1. TaV3O10 (P1): r2SCAN (remark: doubtful) CBM effective mass 3.05 mₑ
2. In3PAsSb (C2221): PET-OMAD-S (machine-learned potential) compression modulus 52 GPa